DFT results

Crystal & Symmetry & Case & Functional & Remark & Result \\
\hline
initially bare monoclinic HfO2(-111), then modified (added HF: 0.8 per nm²) & - & recoil ejection of HfF from the surface, kick along the outward normal to the group HfF as a whole with ligands that it shared with its neighbours, which has 6 Hf-O and 1 F-Hf bonds to the surface and whose Hf lies 1.71 Å below the highest atom, 1.31 nm² cell at 0 K & r²SCAN+rVV10 on r²SCAN geometries & not checked against measurements & unrelaxed removal energy of neutral HfF (all atoms fixed) 22.97 eV \\
free-standing (111) slab of polar orthorhombic (Pca21) ZrO$_{2}$ with 5 cation layers & - & polarization axis c, -1.5% applied biaxial strain, 1 OH⁻ bound to the positively poled surface and as many H⁺ to the negatively poled one per 44 Å² cell & LDA on r²SCAN+rVV10 geometries & not checked against measurements; the bare film is only metastable & ΔE$_{rxn}$ per pair of charges added to the faces (clean-slab reference, H$_{2}$O consumed, exothermic if negative) -2.730 eV \\
amorphous Ga-Zn oxide (Ga:Zn = 5:1) & - & O atom (bonded to 3 Ga; 2.95 Å from the defect) at an O vacancy (charge 0; the missing O was bonded to 2 Ga and 1 Zn; nearest metals Ga at 1.2 Å, Ga at 1.6 Å, Zn at 2.5 Å, Ga at 3.1 Å and Ga at 3.3 Å) & DFT (r2SCAN) & not checked against measurements; a learned potential made the glass; with the core hole its sign may differ & initial-state contribution to the O 1s binding energy shift from the average over O atoms in the defect-free film 0.43 eV; initial-state ΔBE(O 1s) vs. the same atom without the defect -0.25 eV \\
reaction Rh(acac)(cod)* → Rh(CH3C(O)CHC(CH2)O)(cod)* + H* on Rh(111) precovered with 7.6 O per nm² & - & 1.57 nm² cell, acac: acetylacetonate, cod: 1,5-cyclooctadiene & RPBE//rev-vdW-DF2 & the layer has a lower arrangement that the search missed; the layer rearranges into a higher form than its reference, and a lower one may exist; the search may have missed a lower arrangement of the layer; any barrier to entering the layer is left out & E$_{TS}$ − E(gas-phase reactant) 2.89 eV \\
loss of one I atom from adsorbed MoI$_{4}$ to the Mo(110) surface, leaving MoI$_{3}$* and I*, at an aluminum precoverage of 14.3 atoms per nm² & - & 1.12 nm² surface supercell & rev-vdW-DF2 & - & length of the breaking Mo-I bond in the transition state 3.73 angstrom; magnitude of the TS imaginary frequency with the slab atoms held fixed 41 cm^-1; net charge on the adsorbate at the saddle point (Bader partitioning) -2.95 e; zero-point energy contribution to the forward activation barrier -0.01 eV \\
reaction Ru(CH2CHCHCH2)(PhEt)* → Ru(CH2CHCHCH)(PhEt)* + H* on Ru(0001) precovered with 3.8 NH per nm² & - & 1.59 nm² cell, PhEt: ethylbenzene & harmonic transition-state theory on RPBE//rev-vdW-DF2 & a bond is so stretched that an adsorbate may be little more than its pieces; may be too fast, as any rise to the separated fragments isn't counted; the reactant is unbound in this method, so this means little & log₁₀ of the forward rate constant k$_{f}$ (s⁻¹) at 200 °C 6.5; log₁₀ of the forward rate constant k$_{f}$ (s⁻¹) at 300 °C 7.5; log₁₀ of the forward rate constant k$_{f}$ (s⁻¹) at 400 °C 8.3 \\
H$_{3}$O⁺-mediated W–O bond hydrolysis in WO$_{2}$(OH)–OWO$_{2}$OH (WO$_{3}$ cluster model) in aqueous solution & - & with 4 extra water molecules treated explicitly, 1 mol L⁻¹ etchant, via hydrolysis & ωB97M-V/SMD//B3LYP-D4 & this method missed its lab check; the vibrations don't confirm a saddle; the metal has fewer neighbors than in many solids, so may react far more easily than its film; the metal may hold too few waters; ωB97M-V's barriers on metals are below measured ones; forms with a further bridge, which can be much lower, were left out & activation free energy at 25 °C (largest rise from the reactants or any earlier minimum) 42.1 kJ/mol; lg(k/s⁻¹) per bond from Eyring theory at 25 °C and c(etchant) = 1 mol/L 5.4 \\
bare Ni(111) & - & ordered monolayer of the carboxylic acid C3H6O2 (R-COOH → RCOO* + ½ H2, R = ethyl), 4.81 molecules per nm², 1 per cell & rev-vdW-DF2 & - & mean number of surface anchoring bonds 2 per molecule; mean bonding distance between oxygen in the molecule and nickel in the surface 1.94 angstrom \\
clean Cu(111) & - & Al atom (in C2H6Al; bonded to 2 C, and to 3 Cu of the surface) of the adsorbed product of the step AlMe3 → AlMe2* + Me*, surface coverage 1.14 nm⁻² & RPBE ΔSCF on r²SCAN+rVV10 geometries & not checked against measurements; the product may have lower forms & core-level Al 2p3/2 binding-energy shift (relative to Al bonded to 3 C in gaseous AlMe3, after adding the adsorbate-free surface's work function) -2.26 eV \\
anatase TiO2 with 1 In for Ti and 1 Ta for Ti in 16 formula units & - & lowest arrangement found, stress-free, space group Pmm2, the ideal anatase cell's axes a ≤ b, single domain at 0 K and fixed strain & DFT (LDA) & the same calculation in r2SCAN+rVV10 missed its lab check; functionals disagree on whether it's polar & smallest eigenvalue of the static dielectric tensor 24.3; middle eigenvalue of the static dielectric tensor 57.2; largest principal component of the total (electronic + ionic) static dielectric tensor 108 \\
Ge(110), H-capped at every top Ge atom, with Br in place of 8.8 H per nm² & - & surface unit cell of 1.36 nm² & RPBE//r²SCAN+rVV10 & a rebuilt layer, which a real surface needn't reach; r2SCAN+rVV10 missed its lab check on level shifts & change in the vacuum level from the unmodified surface, with potentials aligned deep in the slab 1.31 eV \\
HfO$_{2}$/GaN(0001) interface with a nearby nitrogen vacancy & - & 1.5 Å into the GaN from interface 1, the Ga face, (0001), of GaN against HfO2, total charge +2, reaction: H in the N vacancy → the vacancy + H on a nearby anion & r²SCAN + transition-state theory with a kT/h prefactor & one path at one site in one model; an end point may not be fully relaxed; the products have a lower arrangement; not checked against measurements & log10 of the reverse-reaction rate per second with zero-point vibrational energy correction, 125 °C 5.5; log10 of the reverse-reaction rate per second with zero-point vibrational energy correction, 400 °C 8.8 \\
transition state for the gas-phase protolysis reaction In(CH$_{3}$)$_{2}$(OH) + H$_{2}$O → In(CH$_{3}$)(OH)$_{2}$ + CH$_{4}$ & - & on the singlet surface & ωB97X-D3(BJ) & - & imaginary-mode wavenumber (magnitude) 1428 cm^-1; sum of Hirshfeld charges on the atoms of the first reactant 0.09 e \\
AlN, layered hexagonal, buckling suppressed by constraint, cation-site dopants Mg (16.7%) and Hf (16.7%) & - & film constrained in plane to the (0001) net of the wurtzite phase, equibiaxial strain -3%, alloy modeled by one Al$_{32}$Mg$_{8}$Hf$_{8}$N$_{48}$ SQS & r²SCAN+rVV10 & not checked against measurements & energy relative to the wurtzite film 484.6 meV per formula unit \\
an O vacancy with Mg in place of Hf beside it near the interface of monoclinic HfO2(001) on amorphous SiO2 & - & 0.2 Å into the monoclinic HfO2 from interface 1 & hybrid DFT (HSE06) & one site in one model; the defect moves or rebonds away from this site; a nearby site is lower; a lower state of another sort isn't counted; a hybrid's energy for a metal is a doubtful reference; not checked against measurements & passivation reaction energy (negative if exothermic) exchanging atoms with hcp Mg and hcp Hf (Fermi level at mid-gap of monoclinic HfO2) 5.64 eV \\
rutile TiO2 & P42/mnm & vanadium (V, which isn't a vacancy) on Ti's site, net spin 0 μB at charge +1 and 1 μB at charge 0 & DD-r²SCAN & depends on the cell's size & total mass-weighted distortion ΔQ (+1/0) 3.27 amu^½ Å; ΔR$_{max}$ between charge states +1 and 0 0.19 angstrom \\
NH$_{2}$-functionalized reconstructed α-cristobalite SiO$_{2}$(101) after replacing 3.7 NH$_{2}$ per square nanometre with F & - & reaction NH2(surface) + HF(g) → F(surface) + NH3(g), surface unit cell of 1.63 nm² & r²SCAN+rVV10 & not checked against measurements; the surface is metastable, as it has a lower form & mean ΔE$_{rxn}$ from zero up to this coverage -0.83 eV; incremental reaction energy, averaged from 2.5 per nm² up to this coverage -0.81 eV \\
β-Si$_{3}$N$_{4}$ & P6$_{3}$/m, no. 176 & C$_\text{Si}$–Va$_\text{N}$ complex, at the N site with 3 Si neighbors (average distance 1.73 Å), spin moment 0 μB in the +1 charge state and 1 μB in the 0 charge state & DFT (r2SCAN) & this method missed its lab check & charge-state transition level (+1/0) referenced to the VBM 2.45 eV; charge-state transition level (+1/0) under the CBM 2.54 eV \\
ZrSiO4 & I41/amd & Mo on Si's site & r²SCAN with HSE06 band edges & less sure for a partly filled d or f shell; the carriers may be the host's own; a charge may not be stable; the host's gap may be too narrow & charge-state transition level (−1/−3) referenced to the VBM 5.96 eV; charge-state transition level (−1/−3) under the CBM 0.49 eV \\
Ga-Zn-O in the amorphous phase (Ga:Zn at. ratio 1:2) & - & O atom (bonded to 1 Ga and 3 Zn; 2.98 Å from the defect) at an O vacancy holding two H (charge 0; as two H on metals; the missing O was bonded to 2 Ga and 1 Zn; nearest metals Zn at 1.7 Å, Ga at 2.3 Å, Ga at 2.3 Å, Zn at 3.4 Å and Ga at 3.4 Å) & DFT (r2SCAN) & not checked against measurements; a learned potential made the glass; with the core hole its sign may differ & initial-state contribution to the O 1s binding energy shift from the average over O atoms in the defect-free film 0.29 eV; initial-state ΔBE(O 1s) vs. the same atom without the defect -0.13 eV \\
substitutional Pd on the Zr site in amorphous Ni$_{50}$Zr$_{50}$ & - & unweighted average over sites & RPBE on r²SCAN geometries & the same calculation in r2SCAN missed its lab check; a learned potential made the glass; only 1 site gave a value; sites were chosen for an easy hop of the host's atom & relative activation energy for vacancy hopping vs Zr (barrier difference less binding) 0.57 eV \\
Si(110) slab with H atoms on the remaining surface sites & - & band of the Si-C stretch of CH3 bonded to Si (one mode per cell) at the reacting site after the step SiH3CH3(g) → SiH3* + CH3* (at two bonded surface atoms (bare Si and bare Si)), 1.3 nm² supercell & rev-vdW-DF2 & the product may have lower forms & mean length of the bonds involved in the stretch 1.901 angstrom \\
pseudomorphic Al0.25Ga0.75N on GaN(0001) & - & Ga atom (bonded to 3 N at 1.93 to 1.94 Å; 2.0 Å from the defect's centre; 6.2 Å into the GaN from the interface at the Ga face (0001) of GaN) at an N vacancy (charge +1; 6.2 Å into the GaN from the interface at the N face (000-1) of GaN) in a stack & hybrid DFT (HSE06) & one small model of the interface; the alloy is an ordered stand-in & ground-state intrinsic atomic orbital (IAO) charge on the gallium atom 0.69 e \\
amorphous InGaZnO_x (In/Ga/Zn molar ratio 1/1/2) & - & In atom (bonded to 6 O at 2.07 to 2.44 Å), quenched sample no. 7, free of defects & HSE06 on r²SCAN geometries & such values missed their lab check, which had only other elements; a learned potential made the glass & ¹¹⁵In C_Q 258 MHz \\
Pd2 Si1 & P$\bar{6}$2m, no. 189 & Na$_\text{Si}$, most favorable crystallographically distinct site, rich conditions limited only by the pure elements or spontaneous vacancies, no other intermetallics or compounds included & PBEsol on r²SCAN geometries & not checked against measurements & Na impurity formation energy in the Pd-rich limit, referenced to bulk Na 0.13 eV; Na impurity formation energy in the Si-rich limit, referenced to bulk Na 2.42 eV \\
Cu/1T-ZrS$_{2}$ monolayer (single adatom) & - & - & r²SCAN+rVV10 & this method missed its lab check on metal adatoms; may depend on the cell and k-mesh & adatom adsorption energy E$_{ads}$ (gas-phase atom as zero, negative if bound) -3.283 eV \\
NH2NH adsorbed on Ir(211) precovered with 1.6 hfac per nm² & - & 1.82 nm² cell, hfac: hexafluoroacetylacetonate & rev-vdW-DF2 & - & Bader net charge Q$_{ads}$ 0.00 e; adsorption-induced work function change -0.34 eV; highest adsorbate normal-mode frequency (harmonic approximation) 3355 cm^-1 \\
Al1 Ni3 & Pm$\bar{3}$m, no. 221 & He$_\text{i}$, energetically preferred site, He with 6 neighboring Ni & DFT (r2SCAN) & run without spin, though r2SCAN would give the crystal moments & energy quantum of the softest of the three localised helium vibrations with the host held fixed 38 meV; He vibrational energy ħω (middle of three modes, frozen host lattice) 38 meV; highest vibrational mode energy ħω of He (host atoms fixed) 40 meV \\
c-In$_{2}$O$_{3}$ & - & Ir$_\text{In}$, q = +3, S = 3/2, 6-fold coordinated In site with a mean O–In distance of 2.18 Å, approximate S$_{6}$ symmetry & PBEsol on HSE06 geometries & - & net spin magnetization summed over all In sites 0.09 electrons; net spin magnetization summed over all Ir sites 1.35 electrons; net spin magnetization summed over all O sites 1.56 electrons \\
a-InGaZnO$_{4}$ model prepared by cooling at 3 K/ps & - & O atom (bonded to 4 Zn; 3.46 Å from the defect) at an O vacancy holding one H (charge -1; as H on metal; the missing O was bonded to 2 In and 1 Zn; nearest metals In at 1.8 Å, In at 1.9 Å, Zn at 2.2 Å, Ga at 3.3 Å and Zn at 3.5 Å) & HSE06 on r²SCAN geometries & such values missed their lab check; a learned potential made the glass; it may ionize in a larger cell; metals trap two of the electrons, and in HSE06 such forms are almost never as stable as charge +1 & ¹⁷O quadrupole coupling constant (C_Q) -1.42 MHz \\
clean Pt(111) & - & ordered monolayer of the phosphonic acid C10H6F17O3P (R-PO(OH)2 → RPO3* + H2, R = 1H,1H,2H,2H-perfluorodecyl), coverage 3 molecules nm⁻², 1 per surface cell & rev-vdW-DF2 & - & number of gauche defects in the chains 0 per cell; mean number of surface anchoring bonds 3 per molecule; mean bonding distance between oxygen in the molecule and platinum in the surface 2.08 angstrom \\
In1 P1 & - & Ga$_\text{P}$, charge 0, spin 1, about C3v symmetry, nucleus: In with 4 P at 2.55 to 2.56 Å, 6.55 Å from the atom with the most spin, mean of 3 alike & PBEsol on HSE06 geometries & the ground state is unsure; the isotropic part lacks core polarization & indium-115 isotropic HFC constant 13.4 MHz; b(¹¹⁵In) (A∥ = a + 2b) 2.23 MHz \\